Calculated properties

[r2SCAN] orthorhombic CsCN (caesium cyanide) (Pmmn, No. 59) (remark: doubtful): orientationally averaged effective hole mass (harmonic average) = 2.373 m_e